At the r2SCAN+rVV10 level, La4PtTe2S (space group P2/m) shows a mean Bader basin volume V_Bader of La of 23.4 Å^3, a mean Bader basin volume V_Bader of Pt of 36.1 Å^3, a mean Bader basin volume V_Bader of Te of 41.4 Å^3 and a mean Bader basin volume V_Bader of S of 29.7 Å^3.
According to r²SCAN, ScRu3Ga2 (space group Cmmm) has a mean Bader basin volume V_Bader of Sc of 9.4 Å^3, a mean Bader basin volume V_Bader of Ru of 17.7 Å^3 and a mean Bader basin volume V_Bader of Ga of 12.0 Å^3.
According to r²SCAN, orthorhombic Ca₄PtAu₃ (space group Pmm2) has a mean Bader basin volume V_Bader of Ca of 14.4 Å^3, a mean Bader basin volume V_Bader of Pt of 34.8 Å^3 and a mean Bader basin volume V_Bader of Au of 34.7 Å^3.
At the r²SCAN level, TiTa2C2 (space group C2/c) shows a mean Bader basin volume V_Bader of Ti of 9.5 Å^3, a mean Bader basin volume V_Bader of Ta of 15.0 Å^3 and a mean Bader basin volume V_Bader of C of 11.9 Å^3.
At the r²SCAN level, monoclinic Y₅Sc (space group Cm) shows a mean Bader basin volume V_Bader of Y of 31.3 Å^3 and a mean Bader basin volume V_Bader of Sc of 32.2 Å^3.
According to r²SCAN, orthorhombic HfRh₄Si₂ (space group Pnma) has a mean Bader basin volume V_Bader of Hf of 12.4 Å^3, a mean Bader basin volume V_Bader of Rh of 16.7 Å^3 and a mean Bader basin volume V_Bader of Si of 9.9 Å^3.
According to r²SCAN, monoclinic NaGeO(AsO₄) (space group C2/c) has a mean Bader basin volume V_Bader of Na of 7.8 Å^3, a mean Bader basin volume V_Bader of Ge of 6.1 Å^3, a mean Bader basin volume V_Bader of As of 7.4 Å^3 and a mean Bader basin volume V_Bader of O of 13.4 Å^3.
According to r2SCAN+rVV10, cubic Rb₂KGdCl₆ (space group Fm3̄m) has a mean Bader basin volume V_Bader of Rb of 34.5 Å^3, a mean Bader basin volume V_Bader of K of 18.4 Å^3, a mean Bader basin volume V_Bader of Gd of 15.6 Å^3 and a mean Bader basin volume V_Bader of Cl of 38.5 Å^3.
At the r2SCAN+rVV10 level, hexagonal Rh₂SbTe₂ (space group P6₃/mmc) shows a mean Bader basin volume V_Bader of Rh of 17.8 Å^3, a mean Bader basin volume V_Bader of Sb of 19.8 Å^3 and a mean Bader basin volume V_Bader of Te of 27.5 Å^3.
At the r²SCAN level, tetragonal Mn₃Pt (space group I4/mmm) shows a mean Bader basin volume V_Bader of Mn of 12.1 Å^3 and a mean Bader basin volume V_Bader of Pt of 22.2 Å^3.
According to r²SCAN, tetragonal Sr₂IrIn₈ (space group P4/mmm) has a mean Bader basin volume V_Bader of Sr of 18.8 Å^3, a mean Bader basin volume V_Bader of Ir of 25.9 Å^3 and a mean Bader basin volume V_Bader of In of 27.4 Å^3.
At the r2SCAN+rVV10 level, rhombohedral Nd₇AsBr₁₂ (space group R3̄) shows a mean Bader basin volume V_Bader of Nd of 21.5 Å^3, a mean Bader basin volume V_Bader of As of 32.1 Å^3 and a mean Bader basin volume V_Bader of Br of 38.4 Å^3.